First-principles data

Q: What does DFT-PBEsol give for tetragonal AuCuIn4 [P4/mmm] (biaxial ε∥ = +0.5%, (110) plane)?
A: The DOS near EF (about ±0.2 eV) is 0.337 states/eV per atom, the ΔE vs. the undeformed cell is 0.277 meV per atom and the average of the two in-plane principal stresses (tension taken as positive) is 0.496 GPa.

Task: estimate the DFT (LDA) result for orthorhombic Pt5Cu [Cmmm].
Answer: DOS near EF (about ±0.2 eV) 1.033 states/eV per atom

Q: What does DFT-r2SCAN give for tetragonal Co2Ni3Ag [P4/mmm] (biaxial ε∥ = -0.75%, (001) plane)?
A: The DOS near EF (about ±0.2 eV) is 0.814 states/eV per atom, the spin polarization ratio near the Fermi energy is -67.98 %, the max. atomic spin moment ms is 2.057 μ_B, the ΔE vs. the undeformed cell is 1.028 meV per atom and the average of the two in-plane principal stresses (tension taken as positive) is -1.796 GPa.

Q: What does DFT-r2SCAN give for Hf5Zn [P-62m]?
A: The DOS near EF (about ±0.2 eV) is 0.661 states/eV per atom.

Task: estimate the DFT (LDA) result for hcp gallium.
Answer: DOS near EF (about ±0.2 eV) 0.376 states/eV per atom and mean Fermi speed 16.00 10⁵ m/s

Task: estimate the mBEEF result for orthorhombic V2PtSi2 [Immm] (in the unit cell of V2NiSi2).
Answer: DOS near EF (about ±0.2 eV) 0.482 states/eV per atom

Task: estimate the DFT (LDA) result for tetragonal CuNiSn [P4/nmm].
Answer: DOS near EF (about ±0.2 eV) 0.580 states/eV per atom

Q: What does OFR2 give for tetragonal SrAuZn2Ge [I4mm]?
A: The DOS near EF (about ±0.2 eV) is 0.306 states/eV per atom.

Q: What does LDA (VWN)+SOC give for orthorhombic TaPt2 [Cmcm]?
A: The DOS near EF (about ±0.2 eV) is 0.416 states/eV per atom.

Task: estimate the BEEF-vdW result for Y2PtZn [Amm2].
Answer: DOS near EF (about ±0.2 eV) 0.860 states/eV per atom and mean Fermi speed 2.987 10⁵ m/s

Task: estimate the r2SCAN+D3(BJ) result for trigonal MgLaAg2Cu2 [P-3m1] (in the unit cell of MgLaAg2Zn2).
Answer: DOS near EF (about ±0.2 eV) 0.402 states/eV per atom

Q: What does vdW-DF3-opt1 give for VB2 [R-3m] (-1.6% uniaxial strain along [0001])?
A: The DOS near EF (about ±0.2 eV) is 0.192 states/eV per atom.

Q: What does rVV10 give for Sc2CuAl3 [Cm] (on the lattice of Y2CuAl3)?
A: The DOS near EF (about ±0.2 eV) is 0.748 states/eV per atom.

Q: What does OFR2 give for tetragonal AgIr2Cu [P4/mmm] (in the unit cell of RuIr2Cu)?
A: The DOS near EF (about ±0.2 eV) is 1.514 states/eV per atom and the mean Fermi speed is 3.092 10⁵ m/s.

Q: What does DFT-PBEsol give for V5Pt [Cmmm]?
A: The DOS near EF (about ±0.2 eV) is 0.851 states/eV per atom, the Voigt–Reuss–Hill shear modulus is 80.90 GPa, the aggregate Young's modulus Y (VRH) is 216.6 GPa, the ν_VRH is 0.339, the longitudinal acoustic velocity (polycrystalline average) is 5.927 km/s and the polycrystalline transverse sound velocity is 2.928 km/s.

Task: estimate the WC result for TaIrRhIn [I-4m2].
Answer: DOS near EF (about ±0.2 eV) 0.454 states/eV per atom and mean Fermi speed 2.832 10⁵ m/s

Task: estimate the DFT-HSE06 result for tetragonal V3Si2 [P4/mbm].
Answer: DOS near EF (about ±0.2 eV) 0.532 states/eV per atom

Q: What does DFT-r2SCAN give for tetragonal K2NaZnF6 [I4/m] (remark: doubtful: the average over energy may be far from the value at the Fermi level itself, and can even change the other way)?
A: The DOS near EF (about ±0.2 eV) is 0.842 states/eV per atom.

Q: What does rev-vdW-DF2 give for orthorhombic HfTaAl [Ima2] (in the unit cell of HfTaGa)?
A: The DOS near EF (about ±0.2 eV) is 0.480 states/eV per atom.

Q: What does r2SCAN+rVV10 give for TaMn4Ru [F-43m]?
A: The DOS near EF (about ±0.2 eV) is 0.875 states/eV per atom.

Q: What does vdW-DF3-opt1 give for famatinite (Cu3SbS4)?
A: The DOS near EF (about ±0.2 eV) is 0.301 states/eV per atom.

Q: What does vdW-DF3-opt1 give for cubic niobium carbide (under +5.4% shear between [110] and [001])?
A: The DOS near EF (about ±0.2 eV) is 0.371 states/eV per atom, the mean Fermi speed is 7.837 10⁵ m/s, the ΔE vs. the undeformed cell is 17.23 meV per atom and the shear stress σs is 9.308 GPa.

Task: estimate the DFT-r2SCAN result for orthorhombic MnCoIrSn [Pmmm] (remark: doubtful: it relaxed to a cell whose proportions differ from the given one's by over 8%).
Answer: DOS near EF (about ±0.2 eV) 0.366 states/eV per atom, mean Fermi speed 3.982 10⁵ m/s, spin polarization ratio near the Fermi energy 33.34 % and max. atomic spin moment ms 3.776 μ_B

Q: What does DFT-r2SCAN give for hexagonal Ti3N [P6_322]?
A: The DOS near EF (about ±0.2 eV) is 0.472 states/eV per atom.

Q: What does DFT-PBEsol give for tetragonal Ca3AgSn2 [P4/mmm]?
A: The DOS near EF (about ±0.2 eV) is 0.479 states/eV per atom, the direction-averaged ωp is 5.142 eV, the bare in-plane plasma frequency ωp,ab is 5.895 eV, the ωp ∥ c is 3.136 eV, the ρ0λ averaged over transport directions is 15.62 10⁻¹⁶ Ω m² and the product of resistivity and electron mean free path in the ab plane is 12.44 10⁻¹⁶ Ω m².

Task: estimate the DFT-PBEsol result for TiPd2In [Fm-3m].
Answer: DOS near EF (about ±0.2 eV) 0.832 states/eV per atom, mean Fermi speed 2.965 10⁵ m/s, Voigt–Reuss–Hill shear modulus 30.92 GPa, aggregate Young's modulus Y (VRH) 87.27 GPa, C11 173.6 GPa and C12 158.3 GPa

Task: estimate the DFT-r2SCAN result for hexagonal InLuZn [P-62m] (in the unit cell of MgLuZn).
Answer: DOS near EF (about ±0.2 eV) 0.524 states/eV per atom

Task: estimate the DFT-PBEsol result for tetragonal AgLaSn [I4/mmm] (remark: doubtful: the average over energy may be far from the value at the Fermi level itself, and can even change the other way).
Answer: DOS near EF (about ±0.2 eV) 1.074 states/eV per atom

Task: estimate the HSE12s result for orthorhombic WRu2VC4 [Pmm2].
Answer: DOS near EF (about ±0.2 eV) 0.125 states/eV per atom

Q: What does DFT-r2SCAN give for orthorhombic Sc3SnTe2 [Immm]?
A: The DOS near EF (about ±0.2 eV) is 0.412 states/eV per atom.

Task: estimate the DFT-r2SCAN result for delafossite PdCoO2 (uniaxially strained by -0.75% along [1-100]).
Answer: DOS near EF (about ±0.2 eV) 0.122 states/eV per atom, ΔE vs. the undeformed cell 0.452 meV per atom and uniaxial stress (+ tensile, − compressive) -1.982 GPa

Q: What does HISS give for orthorhombic ordered W0.25Mo0.75C [Pmm2]?
A: The DOS near EF (about ±0.2 eV) is 0.128 states/eV per atom.